Relaxed structures from a DFT study of the reaction O-H* + Si2Cl6 → O-Si(SiCl3)Cl2* + HCl (first ligand exchange; SiCl3 = trichlorosilyl) on hydroxylated monoclinic HfO2(-111), with 2.3 terminal OH, 2.3 bridging OH and 2.3 H2O per nm²

They can include metastable forms, forms that only their symmetry keeps from distorting, and reference structures, such as a clean host or a free molecule. Many lattices were held, and may come from another functional. Learned potentials proposed many of the starting structures, and made any amorphous part.

A slab (6 Cl, 24 H, 36 Hf, 84 O and 2 Si atoms), relaxed in r2SCAN+rVV10 with the first 54 atoms held:
152
Lattice="11.8704 0 0 -4.9449 11.0328 0 0 0 30" pbc="T T F"
H 5.781 0.335 6.001
H 0.175 4.016 6.002
H 6.436 7.677 6
H 2.74 1.61 6.149
H 3.403 8.965 6.148
O 3.085 2.509 6.249
H 2.27 3.106 6.204
H 9.008 5.277 6.155
H 8.532 6.772 6.205
O 3.746 9.864 6.249
H 2.931 10.46 6.204
O -2.521 6.178 6.25
O 6.57 0.337 6.549
O 7.226 7.679 6.548
O 0.965 4.016 6.55
H 7.351 2.435 6.778
H 1.745 6.111 6.779
H -3.86 9.795 6.774
O 7.866 3.129 7.224
O 2.26 6.805 7.224
O -3.345 10.486 7.223
O 10.631 0.476 7.784
O 5.025 4.154 7.785
O -0.58 7.831 7.784
O 4.208 0.469 7.934
O -1.397 4.146 7.936
O 4.867 7.824 7.936
Hf 9.511 2.274 8.338
Hf 3.906 5.952 8.338
Hf -1.699 9.63 8.337
Hf 3.778 2.548 8.42
Hf -1.828 6.225 8.42
Hf 4.438 9.903 8.42
O 8.237 0.675 8.486
O 2.632 4.353 8.487
O -2.974 8.031 8.483
Hf 6.253 0.118 8.598
O 1.75 1.951 8.561
Hf 0.649 3.796 8.598
O 8.016 5.628 8.565
Hf 6.913 7.473 8.598
O 2.41 9.307 8.561
Hf 0.501 0.396 8.899
Hf 6.766 4.074 8.9
Hf 1.161 7.751 8.899
O 5.815 2.093 9.198
O 0.21 5.771 9.199
O 6.476 9.449 9.198
O -0.583 2.231 9.48
O 5.682 5.909 9.48
O 0.077 9.586 9.479
O 8.479 3.11 9.806
O 2.873 6.789 9.806
O -2.731 10.466 9.805
O 3.747 2.858 10.456
O -1.859 6.549 10.451
O 4.405 10.208 10.454
O 6.625 0.177 10.836
O 1.014 3.84 10.833
O 7.277 7.529 10.841
O 0.198 0.289 11.019
O 6.469 3.97 11.03
O 0.864 7.652 11.022
Hf 5.465 1.992 11.333
Hf -0.142 5.681 11.349
Hf 6.13 9.347 11.355
O 4.201 0.414 11.557
Hf -0.271 2.292 11.608
O -1.405 4.091 11.553
O 4.862 7.765 11.579
Hf 0.393 9.658 11.621
Hf 5.993 5.992 11.662
O 9.639 1.687 11.835
Hf 8.514 3.511 11.791
O 4.048 5.353 11.849
Hf 2.912 7.165 11.819
Hf -2.7 10.844 11.808
O -1.55 9.045 11.85
Hf 8.402 0.087 12.029
Hf 2.771 3.778 12.028
Hf -2.819 7.462 12.04
O 1.768 1.806 12.37
O 8.033 5.505 12.367
O 2.422 9.167 12.379
O 7.225 1.949 12.592
O 1.636 5.619 12.55
O -3.972 9.301 12.569
O 4.502 2.862 12.938
O -1.118 6.552 12.928
O 5.145 10.227 12.936
O -0.234 2.702 13.605
O 0.449 10.123 13.632
O 6.043 6.391 13.681
O 8.845 3.583 13.902
O -2.349 10.93 13.941
O 3.269 7.26 13.973
O 8.039 0.022 14.174
O 2.401 3.665 14.155
O -3.151 7.383 14.184
Hf 1.484 1.711 14.494
Hf 7.757 5.413 14.498
Hf 2.154 9.063 14.499
O 0.193 0.171 14.656
Hf 7.607 2.002 14.698
O 0.876 7.51 14.682
O 6.501 3.808 14.831
Hf 2.017 5.665 14.764
Hf -3.604 9.371 14.797
Hf 4.481 3.233 14.911
O 0.037 5.097 14.96
Hf -1.119 6.919 14.96
Hf 5.136 10.6 14.968
Hf -1.266 3.542 15.07
O 6.3 8.807 15.064
Hf -0.609 10.864 15.133
O 5.689 1.429 15.155
O 4.053 5.234 15.301
Hf 4.993 7.216 15.276
O -1.541 8.974 15.422
O 9.572 1.672 15.47
O 3.236 1.661 15.615
O -2.369 5.299 15.629
O 3.872 9.053 15.619
O 6.779 6.291 16.11
O 0.331 2.584 16.185
O 1.01 9.871 16.208
H 0.868 3.194 16.714
O 1.769 5.725 16.807
O -3.654 9.911 16.79
H 1.552 10.409 16.797
O 7.514 2.292 16.98
H 11.053 0.786 17.089
H 6.952 6.329 17.053
H 0.485 6.489 17.106
O -0.389 7.041 17.084
H -0.093 7.964 17.144
O 5.872 10.876 17.087
H 4.719 4.631 17.236
H 6.778 10.414 17.151
H 6.876 2.959 17.275
O 4.803 3.637 17.287
H 2.538 5.991 17.339
H 8.348 2.415 17.448
H -3.018 9.521 17.395
Cl 4.52 6.849 17.832
Cl 4.715 0.964 18.565
Si 4.271 2.952 18.69
Cl 2.284 3.192 18.993
Cl 7.297 4.478 19.648
Si 5.5 3.884 20.452
Cl 4.578 5.469 21.298
Cl 5.865 2.473 21.869

A slab (6 Cl, 24 H, 36 Hf, 84 O and 2 Si atoms), relaxed in r2SCAN+rVV10 with the first 54 atoms held:
152
Lattice="11.8704 0 0 -4.9449 11.0328 0 0 0 30" pbc="T T F"
H 5.781 0.335 6.001
H 0.175 4.016 6.002
H 6.436 7.677 6
H 2.74 1.61 6.149
H 3.403 8.965 6.148
O 3.085 2.509 6.249
H 2.27 3.106 6.204
H 9.008 5.277 6.155
H 8.532 6.772 6.205
O 3.746 9.864 6.249
H 2.931 10.46 6.204
O -2.521 6.178 6.25
O 6.57 0.337 6.549
O 7.226 7.679 6.548
O 0.965 4.016 6.55
H 7.351 2.435 6.778
H 1.745 6.111 6.779
H -3.86 9.795 6.774
O 7.866 3.129 7.224
O 2.26 6.805 7.224
O -3.345 10.486 7.223
O 10.631 0.476 7.784
O 5.025 4.154 7.785
O -0.58 7.831 7.784
O 4.208 0.469 7.934
O -1.397 4.146 7.936
O 4.867 7.824 7.936
Hf 9.511 2.274 8.338
Hf 3.906 5.952 8.338
Hf -1.699 9.63 8.337
Hf 3.778 2.548 8.42
Hf -1.828 6.225 8.42
Hf 4.438 9.903 8.42
O 8.237 0.675 8.486
O 2.632 4.353 8.487
O -2.974 8.031 8.483
Hf 6.253 0.118 8.598
O 1.75 1.951 8.561
Hf 0.649 3.796 8.598
O 8.016 5.628 8.565
Hf 6.913 7.473 8.598
O 2.41 9.307 8.561
Hf 0.501 0.396 8.899
Hf 6.766 4.074 8.9
Hf 1.161 7.751 8.899
O 5.815 2.093 9.198
O 0.21 5.771 9.199
O 6.476 9.449 9.198
O -0.583 2.231 9.48
O 5.682 5.909 9.48
O 0.077 9.586 9.479
O 8.479 3.11 9.806
O 2.873 6.789 9.806
O -2.731 10.466 9.805
O 3.747 2.863 10.464
O -1.859 6.545 10.453
O 4.408 10.217 10.452
O 6.62 0.181 10.842
O 1.019 3.842 10.836
O 7.281 7.525 10.833
O 0.202 0.293 11.022
O 6.471 3.97 11.025
O 0.861 7.65 11.024
Hf 5.453 2.001 11.356
Hf -0.138 5.678 11.352
Hf 6.129 9.347 11.353
O -1.406 4.091 11.549
O 4.199 0.417 11.569
Hf -0.265 2.298 11.609
Hf 5.998 5.984 11.619
O 4.861 7.766 11.562
Hf 0.392 9.661 11.63
O 9.645 1.687 11.844
Hf 8.517 3.507 11.794
O 4.052 5.361 11.841
Hf 2.905 7.166 11.808
O -1.554 9.042 11.846
Hf -2.701 10.844 11.812
Hf 8.399 0.089 12.028
Hf -2.817 7.458 12.04
Hf 2.786 3.782 12.052
O 1.771 1.815 12.379
O 8.025 5.5 12.376
O 2.424 9.17 12.369
O 7.23 1.95 12.596
O 1.636 5.616 12.558
O -3.973 9.296 12.565
O -1.123 6.543 12.936
O 5.137 10.216 12.934
O 4.512 2.892 12.967
O -0.229 2.732 13.605
O 6.054 6.413 13.633
O 0.439 10.097 13.64
O 8.839 3.588 13.908
O 3.264 7.25 13.936
O -2.349 10.925 13.942
O 8.045 0.009 14.184
O 2.423 3.693 14.191
O -3.162 7.377 14.189
Hf 1.477 1.715 14.492
Hf 7.764 5.413 14.509
Hf 2.155 9.06 14.491
O 0.183 0.176 14.635
Hf 7.603 1.998 14.707
O 0.876 7.505 14.675
Hf 2.011 5.679 14.789
Hf -3.598 9.375 14.79
O 6.512 3.823 14.876
Hf 4.48 3.254 14.997
O 0.038 5.104 15.003
Hf -1.121 6.923 14.967
O 6.306 8.812 15.029
Hf 5.137 10.596 14.967
O 5.668 1.421 15.086
Hf -1.27 3.54 15.081
Hf 5.01 7.205 15.133
Hf -0.612 10.869 15.157
O 4.061 5.297 15.39
O -1.549 8.966 15.427
O 9.567 1.677 15.464
O 3.213 1.662 15.595
O 9.491 5.302 15.634
O 3.887 8.996 15.632
O 6.719 6.347 16.122
O 0.312 2.559 16.177
O 1.055 9.853 16.171
H 0.852 3.106 16.765
O 1.793 5.816 16.83
O -3.673 9.933 16.774
H 1.565 10.372 16.804
O 7.36 2.069 16.97
H 6.724 6.008 17.022
H 10.998 0.777 17.106
H 0.48 6.548 17.144
O -0.401 7.074 17.094
H -0.13 8.005 17.145
H 6.791 10.428 17.128
O 5.861 10.858 17.078
H 6.538 2.572 17.188
O 4.86 3.231 17.252
H 2.555 5.863 17.419
H -3.045 9.565 17.4
H 8.062 2.331 17.577
H 4.777 4.767 17.778
Cl 4.263 0.314 18.135
Si 4.189 2.382 18.43
Cl 4.682 5.94 18.456
Cl 2.241 2.862 18.815
Cl 7.22 3.54 19.966
Si 5.393 2.709 20.43
Cl 5.743 0.945 21.385
Cl 4.431 3.959 21.708

A slab (6 Cl, 24 H, 36 Hf, 84 O and 2 Si atoms), relaxed in r2SCAN+rVV10 with the first 54 atoms held:
152
Lattice="11.8704 0 0 -4.9449 11.0328 0 0 0 30" pbc="T T F"
H 5.781 0.335 6.001
H 0.175 4.016 6.002
H 6.436 7.677 6
H 2.74 1.61 6.149
H 3.403 8.965 6.148
O 3.085 2.509 6.249
H 2.27 3.106 6.204
H 9.008 5.277 6.155
H 8.532 6.772 6.205
O 3.746 9.864 6.249
H 2.931 10.46 6.204
O -2.521 6.178 6.25
O 6.57 0.337 6.549
O 7.226 7.679 6.548
O 0.965 4.016 6.55
H 7.351 2.435 6.778
H 1.745 6.111 6.779
H -3.86 9.795 6.774
O 7.866 3.129 7.224
O 2.26 6.805 7.224
O -3.345 10.486 7.223
O 10.631 0.476 7.784
O 5.025 4.154 7.785
O -0.58 7.831 7.784
O 4.208 0.469 7.934
O -1.397 4.146 7.936
O 4.867 7.824 7.936
Hf 9.511 2.274 8.338
Hf 3.906 5.952 8.338
Hf -1.699 9.63 8.337
Hf 3.778 2.548 8.42
Hf -1.828 6.225 8.42
Hf 4.438 9.903 8.42
O 8.237 0.675 8.486
O 2.632 4.353 8.487
O -2.974 8.031 8.483
Hf 6.253 0.118 8.598
O 1.75 1.951 8.561
Hf 0.649 3.796 8.598
O 8.016 5.628 8.565
Hf 6.913 7.473 8.598
O 2.41 9.307 8.561
Hf 0.501 0.396 8.899
Hf 6.766 4.074 8.9
Hf 1.161 7.751 8.899
O 5.815 2.093 9.198
O 0.21 5.771 9.199
O 6.476 9.449 9.198
O -0.583 2.231 9.48
O 5.682 5.909 9.48
O 0.077 9.586 9.479
O 8.479 3.11 9.806
O 2.873 6.789 9.806
O -2.731 10.466 9.805
O 3.744 2.855 10.465
O -1.862 6.536 10.452
O 4.403 10.207 10.455
O 6.619 0.179 10.842
O 1.017 3.838 10.839
O 7.278 7.522 10.833
O 0.203 0.292 11.021
O 6.471 3.967 11.026
O 0.863 7.649 11.023
Hf 5.452 2.001 11.361
Hf -0.138 5.677 11.353
Hf 6.127 9.349 11.354
O 4.2 0.413 11.578
Hf -0.267 2.296 11.609
O -1.402 4.092 11.573
Hf 5.997 5.978 11.621
O 4.864 7.769 11.587
Hf 0.393 9.658 11.626
O 9.639 1.69 11.82
Hf 8.515 3.502 11.798
O 4.045 5.357 11.825
Hf 2.905 7.162 11.809
O -1.557 9.04 11.836
Hf -2.699 10.84 11.812
Hf 8.398 0.094 12.028
Hf -2.817 7.455 12.034
Hf 2.789 3.777 12.053
O 1.765 1.808 12.385
O 8.03 5.495 12.382
O 2.428 9.168 12.373
O 7.231 1.947 12.597
O 1.634 5.613 12.56
O -3.976 9.293 12.566
O -1.116 6.565 12.93
O 5.164 10.269 12.932
O 4.508 2.889 12.968
O -0.253 2.669 13.619
O 6.022 6.348 13.632
O 0.432 10.074 13.639
O 8.837 3.568 13.918
O 3.247 7.239 13.938
O -2.364 10.91 13.945
O 8.042 0.003 14.181
O 2.418 3.685 14.193
O -3.166 7.364 14.183
Hf 1.478 1.71 14.499
Hf 7.747 5.402 14.514
Hf 2.148 9.053 14.494
Hf 7.605 1.989 14.718
O 0.872 7.499 14.711
O 0.222 0.15 14.803
Hf 1.998 5.666 14.787
Hf -3.61 9.34 14.79
O 6.502 3.822 14.866
O 0.015 5.097 14.947
O 6.27 8.786 14.92
Hf 4.48 3.252 15.015
Hf -1.132 6.916 14.965
Hf 5.129 10.583 14.968
O 5.67 1.412 15.069
Hf -1.273 3.525 15.089
Hf 5 7.194 15.13
Hf -0.608 10.867 15.15
O 4.047 5.294 15.41
O 9.577 1.647 15.479
O -1.57 8.989 15.452
O 3.209 1.644 15.595
O 9.487 5.303 15.63
O 3.881 8.993 15.63
O 6.707 6.348 16.15
O 0.341 2.604 16.183
O 1.052 9.86 16.172
H 0.874 3.205 16.724
H 7.203 7.014 16.655
O 1.716 5.694 16.828
O -3.917 9.17 16.84
H 1.553 10.378 16.812
O 7.356 2.112 16.962
H 0.434 6.479 17.14
O -0.43 7.035 17.096
O 5.828 10.655 17.125
H 11.117 0.524 17.218
H 6.519 2.615 17.153
O 4.901 3.2 17.2
H -0.136 7.957 17.165
H 6.649 10.059 17.178
H 2.468 5.776 17.428
H -3.131 9.188 17.395
H 8.048 2.415 17.561
H 4.845 5.23 17.682
Cl 4.21 0.326 18.158
Si 4.239 2.416 18.41
Cl 4.555 6.289 18.388
Cl 2.311 2.952 18.836
Cl 7.223 3.798 19.829
Si 5.52 2.772 20.355
Cl 6.091 1.019 21.224
Cl 4.518 3.893 21.722

A slab (6 Cl, 24 H, 36 Hf, 84 O and 2 Si atoms), relaxed in r2SCAN+rVV10 with the first 54 atoms held:
152
Lattice="11.8704 0 0 -4.9449 11.0328 0 0 0 30" pbc="T T F"
H 5.781 0.335 6.001
H 0.175 4.016 6.002
H 6.436 7.677 6
H 2.74 1.61 6.149
H 3.403 8.965 6.148
O 3.085 2.509 6.249
H 2.27 3.106 6.204
H 9.008 5.277 6.155
H 8.532 6.772 6.205
O 3.746 9.864 6.249
H 2.931 10.46 6.204
O -2.521 6.178 6.25
O 6.57 0.337 6.549
O 7.226 7.679 6.548
O 0.965 4.016 6.55
H 7.351 2.435 6.778
H 1.745 6.111 6.779
H -3.86 9.795 6.774
O 7.866 3.129 7.224
O 2.26 6.805 7.224
O -3.345 10.486 7.223
O 10.631 0.476 7.784
O 5.025 4.154 7.785
O -0.58 7.831 7.784
O 4.208 0.469 7.934
O -1.397 4.146 7.936
O 4.867 7.824 7.936
Hf 9.511 2.274 8.338
Hf 3.906 5.952 8.338
Hf -1.699 9.63 8.337
Hf 3.778 2.548 8.42
Hf -1.828 6.225 8.42
Hf 4.438 9.903 8.42
O 8.237 0.675 8.486
O 2.632 4.353 8.487
O -2.974 8.031 8.483
Hf 6.253 0.118 8.598
O 1.75 1.951 8.561
Hf 0.649 3.796 8.598
O 8.016 5.628 8.565
Hf 6.913 7.473 8.598
O 2.41 9.307 8.561
Hf 0.501 0.396 8.899
Hf 6.766 4.074 8.9
Hf 1.161 7.751 8.899
O 5.815 2.093 9.198
O 0.21 5.771 9.199
O 6.476 9.449 9.198
O -0.583 2.231 9.48
O 5.682 5.909 9.48
O 0.077 9.586 9.479
O 8.479 3.11 9.806
O 2.873 6.789 9.806
O -2.731 10.466 9.805
O 4.407 10.208 10.446
O 3.745 2.862 10.459
O -1.86 6.545 10.45
O 6.622 0.169 10.837
O 1.021 3.845 10.836
O 7.272 7.524 10.839
O 0.205 0.298 11.02
O 6.467 3.977 11.026
O 0.864 7.645 11.026
Hf 5.461 1.994 11.339
Hf -0.14 5.678 11.349
Hf 6.13 9.349 11.349
O -1.406 4.093 11.536
O 4.203 0.41 11.559
Hf -0.267 2.302 11.606
O 4.86 7.767 11.594
Hf 0.392 9.652 11.626
Hf 5.992 5.992 11.664
O 9.648 1.695 11.841
Hf 8.511 3.519 11.787
O 4.047 5.354 11.85
Hf 2.911 7.152 11.823
O -1.554 9.038 11.839
Hf -2.697 10.845 11.806
Hf 8.402 0.097 12.011
Hf 2.785 3.777 12.048
Hf -2.821 7.458 12.033
O 1.774 1.819 12.381
O 8.018 5.509 12.376
O 2.437 9.152 12.377
O 7.233 1.96 12.566
O 1.63 5.613 12.57
O -3.972 9.299 12.556
O 4.506 2.861 12.943
O -1.132 6.532 12.931
O 5.15 10.242 12.915
O -0.212 2.763 13.601
O 0.432 10.073 13.635
O 6.009 6.372 13.696
O 8.845 3.587 13.895
O -2.338 10.913 13.927
O 3.281 7.203 14.021
O 8.037 0.036 14.136
O 2.476 3.715 14.207
O -3.166 7.386 14.177
Hf 1.48 1.72 14.484
Hf 7.735 5.409 14.506
Hf 2.152 9.061 14.481
O 0.2 0.192 14.6
O 0.854 7.507 14.643
Hf 7.617 2 14.684
O 6.503 3.792 14.827
Hf 1.954 5.688 14.799
Hf -3.585 9.383 14.774
Hf 5.135 10.659 14.933
O 5.674 1.374 15.02
Hf 4.517 3.131 14.969
O 0.033 5.111 15.011
Hf -1.145 6.925 14.958
O 6.315 8.857 15.027
Hf -1.279 3.545 15.077
Hf -0.615 10.83 15.159
Hf 5.042 7.338 15.276
O 9.581 1.686 15.436
O -1.555 8.958 15.428
O 3.216 1.612 15.585
O 4.084 5.22 15.55
O 9.491 5.299 15.619
O 3.889 9.115 15.558
O 6.778 6.339 16.106
O 0.315 2.553 16.168
O 1.056 9.844 16.166
H 4.179 5.203 16.521
H 0.85 3.042 16.809
O 1.794 5.885 16.831
O -3.674 9.932 16.755
H 1.563 10.338 16.821
O 7.361 2.067 16.905
O 5.868 10.9 17.043
H 11.043 0.811 17.071
H 6.504 2.529 17.137
H 6.858 6.24 17.058
H 0.463 6.559 17.117
O -0.437 7.063 17.081
H 6.777 10.439 17.109
O 4.948 3.123 17.155
H -0.193 7.997 17.17
H 2.511 6.229 17.389
H -3.041 9.597 17.394
H 8.023 2.217 17.588
Cl 4.524 7.158 17.772
Cl 4.2 0.317 18.195
Si 4.249 2.415 18.387
Cl 2.333 3.04 18.761
Cl 7.317 1.927 20.206
Si 5.452 2.782 20.354
Cl 5.687 4.784 20.614
Cl 4.521 1.973 21.969

A slab (6 Cl, 24 H, 36 Hf, 84 O and 2 Si atoms), relaxed in r2SCAN+rVV10 with the first 54 atoms held:
152
Lattice="11.8704 0 0 -4.9449 11.0328 0 0 0 30" pbc="T T F"
H 5.781 0.335 6.001
H 0.175 4.016 6.002
H 6.436 7.677 6
H 2.74 1.61 6.149
H 3.403 8.965 6.148
O 3.085 2.509 6.249
H 2.27 3.106 6.204
H 9.008 5.277 6.155
H 8.532 6.772 6.205
O 3.746 9.864 6.249
H 2.931 10.46 6.204
O -2.521 6.178 6.25
O 6.57 0.337 6.549
O 7.226 7.679 6.548
O 0.965 4.016 6.55
H 7.351 2.435 6.778
H 1.745 6.111 6.779
H -3.86 9.795 6.774
O 7.866 3.129 7.224
O 2.26 6.805 7.224
O -3.345 10.486 7.223
O 10.631 0.476 7.784
O 5.025 4.154 7.785
O -0.58 7.831 7.784
O 4.208 0.469 7.934
O -1.397 4.146 7.936
O 4.867 7.824 7.936
Hf 9.511 2.274 8.338
Hf 3.906 5.952 8.338
Hf -1.699 9.63 8.337
Hf 3.778 2.548 8.42
Hf -1.828 6.225 8.42
Hf 4.438 9.903 8.42
O 8.237 0.675 8.486
O 2.632 4.353 8.487
O -2.974 8.031 8.483
Hf 6.253 0.118 8.598
O 1.75 1.951 8.561
Hf 0.649 3.796 8.598
O 8.016 5.628 8.565
Hf 6.913 7.473 8.598
O 2.41 9.307 8.561
Hf 0.501 0.396 8.899
Hf 6.766 4.074 8.9
Hf 1.161 7.751 8.899
O 5.815 2.093 9.198
O 0.21 5.771 9.199
O 6.476 9.449 9.198
O -0.583 2.231 9.48
O 5.682 5.909 9.48
O 0.077 9.586 9.479
O 8.479 3.11 9.806
O 2.873 6.789 9.806
O -2.731 10.466 9.805
O 3.737 2.837 10.463
O -1.867 6.529 10.454
O 4.402 10.193 10.451
O 6.614 0.179 10.844
O 1.011 3.839 10.834
O 7.277 7.514 10.836
O 0.204 0.29 11.021
O 6.47 3.96 11.019
O 0.86 7.651 11.027
Hf 5.457 1.995 11.347
Hf 6.132 9.343 11.349
Hf -0.14 5.679 11.351
O 4.203 0.42 11.614
Hf -0.269 2.291 11.612
O -1.402 4.089 11.584
Hf 5.995 5.967 11.614
O 4.873 7.763 11.614
Hf 0.387 9.662 11.668
O 9.636 1.684 11.814
Hf 8.517 3.495 11.797
O 4.033 5.358 11.789
Hf 2.899 7.16 11.805
O -1.561 9.04 11.834
Hf -2.696 10.84 11.82
Hf 8.398 0.086 12.021
Hf 2.774 3.789 12.034
Hf -2.818 7.448 12.037
O 1.765 1.808 12.387
O 8.028 5.479 12.38
O 2.433 9.165 12.368
O 7.223 1.942 12.601
O 1.624 5.618 12.559
O -3.966 9.293 12.56
O 4.539 2.955 12.943
O -1.109 6.573 12.93
O 5.173 10.269 12.914
O -0.262 2.659 13.622
O 5.994 6.242 13.638
O 0.432 10.033 13.683
O 8.803 3.549 13.921
O 3.228 7.223 13.926
O -2.366 10.931 13.985
O 2.41 3.689 14.157
O -3.214 7.318 14.17
O 3.114 11.016 14.161
Hf 1.462 1.708 14.506
Hf 7.751 5.382 14.522
Hf 2.144 9.046 14.487
Hf 7.59 1.95 14.72
O 0.215 0.136 14.787
Hf 1.985 5.66 14.809
O 0.887 7.489 14.82
Hf -3.603 9.316 14.775
Hf 4.439 3.228 14.941
O 0.017 5.071 14.946
O 6.271 8.749 14.869
Hf 5.141 10.554 14.946
O 5.611 1.421 14.975
Hf -1.136 6.901 14.96
Hf -1.288 3.508 15.098
O 6.552 3.785 15.091
Hf 4.992 7.168 15.099
O -1.57 8.907 15.314
Hf -0.654 10.877 15.261
O 4.02 5.283 15.422
O 9.591 1.641 15.468
O 3.202 1.722 15.602
O 9.48 5.285 15.617
O 3.901 8.961 15.62
O 0.337 2.6 16.197
O 6.668 6.346 16.178
O 1.222 10.032 16.16
H 7.178 7.026 16.65
H 0.863 3.227 16.718
H 6.007 3.789 16.737
H 6.879 0.396 16.781
O -3.914 9.186 16.815
O 7.397 1.248 16.857
O 1.703 5.642 16.866
H 0.994 9.551 16.964
O -0.56 6.864 17.145
H 6.667 10.041 17.136
O 5.84 10.648 17.103
H 11.151 0.512 17.175
H 8.27 1.036 17.218
O 5.183 3.448 17.184
H 0.362 6.436 17.213
H 2.475 5.693 17.439
H -3.135 9.396 17.355
H -0.55 7.739 17.557
Cl -1.117 10.638 17.76
Si 4.912 3.911 18.725
Cl 8.381 4.105 18.656
Cl 4.554 5.933 18.857
Cl 3.274 2.93 19.376
Si 6.878 3.47 19.896
Cl 7.092 1.487 20.28
Cl 6.969 4.509 21.638

A slab (6 Cl, 24 H, 36 Hf, 84 O and 2 Si atoms), relaxed in r2SCAN+rVV10 with the first 54 atoms held:
152
Lattice="11.8704 0 0 -4.9449 11.0328 0 0 0 30" pbc="T T F"
H 5.781 0.335 6.001
H 0.175 4.016 6.002
H 6.436 7.677 6
H 2.74 1.61 6.149
H 3.403 8.965 6.148
O 3.085 2.509 6.249
H 2.27 3.106 6.204
H 9.008 5.277 6.155
H 8.532 6.772 6.205
O 3.746 9.864 6.249
H 2.931 10.46 6.204
O -2.521 6.178 6.25
O 6.57 0.337 6.549
O 7.226 7.679 6.548
O 0.965 4.016 6.55
H 7.351 2.435 6.778
H 1.745 6.111 6.779
H -3.86 9.795 6.774
O 7.866 3.129 7.224
O 2.26 6.805 7.224
O -3.345 10.486 7.223
O 10.631 0.476 7.784
O 5.025 4.154 7.785
O -0.58 7.831 7.784
O 4.208 0.469 7.934
O -1.397 4.146 7.936
O 4.867 7.824 7.936
Hf 9.511 2.274 8.338
Hf 3.906 5.952 8.338
Hf -1.699 9.63 8.337
Hf 3.778 2.548 8.42
Hf -1.828 6.225 8.42
Hf 4.438 9.903 8.42
O 8.237 0.675 8.486
O 2.632 4.353 8.487
O -2.974 8.031 8.483
Hf 6.253 0.118 8.598
O 1.75 1.951 8.561
Hf 0.649 3.796 8.598
O 8.016 5.628 8.565
Hf 6.913 7.473 8.598
O 2.41 9.307 8.561
Hf 0.501 0.396 8.899
Hf 6.766 4.074 8.9
Hf 1.161 7.751 8.899
O 5.815 2.093 9.198
O 0.21 5.771 9.199
O 6.476 9.449 9.198
O -0.583 2.231 9.48
O 5.682 5.909 9.48
O 0.077 9.586 9.479
O 8.479 3.11 9.806
O 2.873 6.789 9.806
O -2.731 10.466 9.805
O 3.747 2.857 10.456
O -1.859 6.549 10.451
O 4.404 10.207 10.454
O 6.625 0.177 10.836
O 1.014 3.84 10.833
O 7.276 7.528 10.841
O 0.198 0.288 11.019
O 6.468 3.97 11.03
O 0.864 7.652 11.022
Hf 5.465 1.992 11.333
Hf -0.143 5.681 11.349
Hf 6.13 9.347 11.355
O 4.201 0.414 11.558
Hf -0.271 2.291 11.608
O -1.405 4.091 11.554
O 4.861 7.765 11.579
Hf 0.393 9.658 11.621
Hf 5.993 5.991 11.663
O 9.638 1.687 11.833
Hf 8.513 3.51 11.792
O 4.047 5.352 11.848
Hf 2.912 7.165 11.819
O -1.55 9.044 11.849
Hf -2.701 10.843 11.808
Hf 8.402 0.087 12.028
Hf 2.771 3.777 12.028
Hf -2.82 7.462 12.04
O 1.767 1.805 12.369
O 8.032 5.504 12.367
O 2.421 9.167 12.379
O 7.225 1.949 12.592
O 1.635 5.619 12.55
O -3.973 9.301 12.569
O 4.502 2.861 12.938
O -1.119 6.552 12.928
O 5.146 10.23 12.936
O -0.236 2.698 13.606
O 0.449 10.124 13.632
O 6.041 6.388 13.682
O 8.844 3.582 13.902
O -2.351 10.93 13.942
O 3.267 7.259 13.973
O 8.038 0.021 14.174
O 2.4 3.664 14.153
O -3.152 7.382 14.184
Hf 1.483 1.71 14.494
Hf 7.757 5.412 14.498
Hf 2.153 9.062 14.499
O 0.193 0.17 14.663
Hf 7.607 2.001 14.699
O 0.875 7.509 14.683
O 6.501 3.808 14.832
Hf 2.016 5.664 14.762
Hf -3.606 9.37 14.8
Hf 4.48 3.233 14.911
O 0.035 5.096 14.957
Hf -1.12 6.918 14.959
Hf 5.135 10.599 14.968
Hf -1.266 3.54 15.071
O 6.297 8.806 15.061
Hf -0.609 10.863 15.133
O 5.689 1.428 15.156
O 4.052 5.234 15.3
Hf 4.992 7.215 15.277
O -1.542 8.974 15.422
O 9.571 1.671 15.471
O 3.235 1.661 15.614
O -2.37 5.298 15.63
O 3.871 9.052 15.619
O 6.779 6.292 16.11
O 0.332 2.586 16.186
O 1.008 9.869 16.209
H 0.868 3.197 16.714
O 1.766 5.72 16.806
O -3.662 9.886 16.796
H 1.549 10.404 16.801
O 7.511 2.3 16.982
H 11.055 0.78 17.093
H 6.958 6.333 17.052
H 0.481 6.487 17.106
O -0.391 7.041 17.084
H -0.092 7.963 17.143
O 5.869 10.871 17.089
H 4.713 4.637 17.238
H 6.77 10.403 17.157
H 6.878 2.978 17.267
O 4.798 3.643 17.29
H 2.534 5.985 17.339
H -3.016 9.507 17.397
H 8.343 2.423 17.453
Cl 4.516 6.851 17.83
Cl 4.708 0.972 18.568
Si 4.279 2.962 18.699
Cl 2.297 3.221 19.02
Cl 7.308 4.51 19.61
Si 5.534 3.89 20.445
Cl 4.619 5.46 21.328
Cl 5.945 2.469 21.839
